DFT results

Calculations on aqueous [Co(NH3)6]²⁺ (octahedral, quartet) with ωB97M-V/SMD//B3LYP-D4 with 12 explicit outer waters (remark: a structure keeps a stray imaginary mode) yield a total intrinsic atomic orbital (IAO) charge on the outer waters of 0.17 e.

Calculations on an ordered monolayer of the thiol C12H26S (R-SH → RS* + ½ H2, R = dodecyl) on Pt(111) (clean surface) (areal density 5 nm⁻², 1-molecule supercell) with BEEF-vdW on rev-vdW-DF2 geometries (remark: not checked against measurements) yield an energy of reaction per attached molecule starting from the unfunctionalised substrate and the gas (negative if downhill) of -1.60 eV and a work function of the bare surface of 5.92 eV.

Calculations on the Si3H8* + Br* -> SiH3SiH2SiH2* + HBr* step on the Si-terminated Mo3Si(110) slab with optB88-vdW//rev-vdW-DF2 (remark: not checked against measurements; an adsorbate has partly split) yield a ΔEr (each adsorbed species calculated separately) of 0.99 eV.

With r²SCAN-D4//ωB97X-D3(BJ), we obtain for the product complex of the gas-phase abstraction MoO2Br2 + H → MoO2Br + HBr (doublet) (remark: not checked against measurements) a ΔH_298 with respect to the isolated reactants of -39.9 kJ/mol.

With DFT-PBEsol, we obtain for KAu4Sn6 (Fddd, No. 70) (r2SCAN-relaxed structure, a < b < c) a ballistic conductance per unit area across the (111) plane of 0.320 ×10¹⁵ S/m².

Calculations on partially Br-substituted Si(110):H (one H per top Si atom, 2.4 H nm⁻² exchanged for Br) (surface unit cell of 1.25 nm²) with r²SCAN+rVV10 (remark: this method missed its lab check on level shifts) yield a highest occupied state of the slab's upper half relative to the vacuum level of -5.28 eV and a LUMO energy of the top half of the slab with respect to the vacuum level of -4.06 eV.

With ωB97M(2)//PBE0-D3(BJ), we obtain for the gas-phase reaction TaEtF4 → TaHF4 + C2H4 (remark: not checked against measurements) a reaction enthalpy at 298 K of 143.0 kJ/mol.

Calculations on Mo self-diffusion along the Σ9 (114)[1-10] symmetric tilt grain boundary in bcc Mo with DFT-PBEsol (remark: the same calculation in r2SCAN missed its lab check) yield an activation enthalpy of diffusion in the [1-10] direction, including any defect formation enthalpy of 1.99 eV, an activation enthalpy of diffusion in the [22-1] direction, including any defect formation enthalpy of 2.33 eV and an activation energy difference relative to bulk diffusion, along the easiest direction of -2.23 eV.

Calculations on the reaction O-H* + Ta(NMe2)5 → O-Ta(NMe2)4* + HNMe2 (first ligand exchange) on OH-terminated α-Al2O3(0001) with a bridging-OH coverage of 15.3 per nm² (surface cell area 1.37 nm²) with r²SCAN+rVV10 (remark: other bonds change too) yield a change in zero-point energy from the separated reactants to the separated products of -0.01 eV.

Calculations on an O atom (bonded to 1 In, 1 Ga and 1 Zn; 2.74 Å from the defect) at an O vacancy holding one H (charge +1; as H on metal; the missing O was bonded to 2 In and 1 Ga; nearest metals In at 2.1 Å, In at 2.1 Å, Ga at 2.8 Å, Zn at 3.7 Å and Ga at 3.9 Å) in amorphous In-Ga-Zn oxide (In:Ga:Zn = 2:1:1) with LAK on r²SCAN geometries (remark: such values missed their lab check; a learned potential made the glass; includes a lasting rearrangement of the glass) yield a ¹⁷O quadrupole coupling C_Q (eQV_zz/h) of 4.86 MHz.

Calculations on the gas-phase protolysis Pt(MeCp)(CH3)3 + HCl → Pt(MeCp)(CH3)2Cl + CH4 with transition-state theory with Eckart tunneling on PBE0-D3(BJ)//ωB97X-D3(BJ) (remark: the same calculation in ωB97M-V missed its lab check on rates) yield a base-10 logarithm of the limiting high-pressure rate constant k∞ in cm³ molecule⁻¹ s⁻¹ at 100 °C of -29.1, a base-10 logarithm of the limiting high-pressure rate constant k∞ in cm³ molecule⁻¹ s⁻¹ at 200 °C of -25.8, a base-10 logarithm of the limiting high-pressure rate constant k∞ in cm³ molecule⁻¹ s⁻¹ at 300 °C of -23.7 and a base-10 logarithm of the limiting high-pressure rate constant k∞ in cm³ molecule⁻¹ s⁻¹ at 400 °C of -22.1.

With transition-state theory on rev-vdW-DF2//r²SCAN+rVV10 (no better than guessing on published processes), we obtain for the initial uptake of MoCl5 after the inhibitor butanal (100 Pa; a full layer wherever it stays) on clean Mo(110) surface versus an a-HfO2 surface with 6.7 OH groups per nm² (precursor gas at 10 Pa) (remark: this method missed its lab check on sticking probabilities; first steps on ideal surfaces, not a film's selectivity; one patch of a glass that a learned potential made; the limits are for a further step that takes 1 s or no time; this approach missed its lab check on selectivity; uptake on HfO2 is rough; uptake on Mo(110) is rough) a log10 uptake-rate ratio, Mo(110) over HfO2, at 400 °C (lower bound) of -9.1, a log10 uptake-rate ratio, Mo(110) over HfO2, at 550 °C (lower bound) of -10.7, an upper bound on log10 of the uptake-rate ratio, Mo(110) to HfO2, at 400 °C of -5.4 and an upper bound on log10 of the uptake-rate ratio, Mo(110) to HfO2, at 550 °C of -5.2.

Calculations on a vacancy of O next to a vacancy of Si in Si2N2O (Cmc21) (charge -1, spin 1/2, about C1 symmetry, nucleus: Si with 1 O at 1.64 Å and 3 N at 1.69 to 1.76 Å, 1.69 Å from the atom with the most spin) with r²SCAN on HSE06 geometries yield a net unpaired spin inside the atomic Voronoi polyhedron of 0.003 electrons.

Calculations on the Zn_Mo defect in 2H-molybdenum diselenide (optimal growth conditions for doping, Zn at -1.66 eV and Mo at -2.27 eV on a chemical-potential scale where the pure elements are 0) with r²SCAN+rVV10 with HSE06 band edges (remark: not checked against measurements) yield a defect formation energy at the valence band maximum (q = +2) of 4.40 eV, a defect formation energy at the valence band maximum (q = +1) of 3.86 eV, a defect formation energy at the valence band maximum (q = 0) of 3.99 eV, a defect formation energy at the valence band maximum (q = -1) of 4.15 eV, a defect formation energy at the valence band maximum (q = -2) of 5.21 eV and a defect formation energy E^f for a mid-gap Fermi level of 3.46 eV.

Calculations on the removal of one surface atom as InBr3(g) on initially bare a-InGaZnO4 with 7.7 HBr adsorbed per nm² (surface unit cell of 1.16 nm²) with rev-vdW-DF2//r²SCAN+rVV10 (remark: not checked against measurements; a rebuilt layer, which a real surface needn't reach; an upper bound; one patch of a glass that a learned potential made) yield a removal energy at the easiest site found, with any ligands taken from the surface of 1.90 eV.

With transition-state theory on optB88-vdW//r²SCAN+rVV10 (no better than guessing on published processes), we obtain for the initial uptake of (1-ethyl-1,4-cyclohexadiene)(ethylbenzene)ruthenium after the inhibitor aniline (100 Pa; a layer with a one-molecule gap in each cell wherever it stays) on bare (100) face of TiN vs. amorphous SiO2 with 4.1 OH per nm² (precursor gas at 10 Pa) (remark: r2SCAN+rVV10 missed its lab check on sticking probabilities; first steps on ideal surfaces, not a film's selectivity; one patch of a glass that a learned potential made; the reference surface relaxed to a lower form; the slab has a lower form; this approach missed its lab check on selectivity; uptake on SiO2 is rough; uptake on TiN(100) is rough) a log10(rate on TiN(100) / rate on SiO2) at 150 °C of -21.1.